Calculated properties

At the DFT-r2SCAN level, La2MgPd3P4 [P-4m2] shows a wavelength (dip in reflectance) of 670 nm and a reflectance (dip in reflectance) of 40 %.
At the DFT-r2SCAN level, Sc4MgC2Te [P-6m2] shows a wavelength (dip in reflectance) of 390 nm and a reflectance (dip in reflectance) of 28 %.